According to r2SCAN, cubic W (No. 223) (A15 structure, in tension along [100], other stresses relaxed) has a lowest phonon frequency at 10% tensile strain (small-supercell wavevectors, translational modes excluded, negative if imaginary) of 1.63 THz and a lowest phonon frequency at 12.5% tensile strain (small-supercell wavevectors, translational modes excluded, negative if imaginary) of 0.84 THz. At the rev-vdW-DF2 level, the band of the umbrella of CH3 bonded to Si (3 modes per cell) at the reacting site after the step SiMe3(NMe2) → SiMe3* + NMe2* on adsorbate-free Cu(110) (1.1 nm² cell) (remark: such values missed their lab check in r2SCAN+rVV10; the product may have lower forms) shows an intensity-weighted average harmonic wavenumber of 1212 cm^-1. According to PBE0-D3(BJ)/SMD//B3LYP-D4, the water-phase oxidation of Si-Si in the silicon model cluster SiH(OH)₂-SiH₃ by peroxyacetic acid with HF (3 further explicit waters, etchant at 1 mol/L, its parts already together, an alternative to the lowest path found, multistep oxidation) (remark: this method missed its lab check) has a maximum Gibbs energy rise from the reactants or any minimum to a later transition state at 25 °C of 63.2 kJ/mol. According to HISS, interstitial O near the a-Al₂O₃/a-SiO₂ interface (5.5 Å into the amorphous Al2O3 from interface 2, bonded to 1 O at charge +2, bonded to 2 Al at charge -2, Fermi level at the VBM of amorphous Al2O3, against O2 molecules) (remark: one site in one model; the defect moves or rebonds away from this site; its depth differs with its charge; not checked against measurements) has an E^f (q = -1) of 3.68 eV. According to r2SCAN+rVV10 on r2SCAN geometries, Ga interstitial in a-TiO₂ (charge +3, mean over cells) (remark: not checked against measurements; a learned potential made the glass; a lower path may be missing) has a barrier for 10 Å migration out of its deepest site of 2.12 eV. According to HSE06 on r2SCAN geometries, an O atom (bonded to 4 In; to 3 In without the defect; 3.10 Å from the defect) at an O vacancy (charge 0; the missing O was bonded to 2 In and 1 Ga; nearest metals Ga at 1.6 Å, In at 2.0 Å, In at 2.3 Å, In at 3.6 Å and In at 3.7 Å) in a-InGaO (In:Ga = 1:1) (remark: such values missed their lab check; a learned potential made the glass) has a ¹⁷O C_Q of 3.69 MHz. According to r2SCAN+rVV10, GaN:Ca,Zr (16.7 and 16.7 cat%, respectively), layered hexagonal structure with the layers fixed flat (clamped to the wurtzite phase's (0001) plane at 0% biaxial strain, one quasi-random Ga32Ca8Zr8N48 cell) has a cell volume normalised by the number of cation sites of 24.51 Å³, a c/a lattice parameter ratio of 1.498 and a mean biaxial stress (tension positive) of -13.3 GPa. At the binary-encounter-Bethe (BEB) theory on G0W0 levels//ωB97X-D3(BJ) level, gaseous Nb(OEt)3 (name: triethoxoniobium) (remark: not checked against measurements) shows a kiz (Maxwellian, Te = 2 eV) of 2.9e-15 m³/s, a kiz (Maxwellian, Te = 3 eV) of 1.2e-14 m³/s, a kiz (Maxwellian, Te = 5 eV) of 5.3e-14 m³/s and a kiz (Maxwellian, Te = 10 eV) of 2.3e-13 m³/s.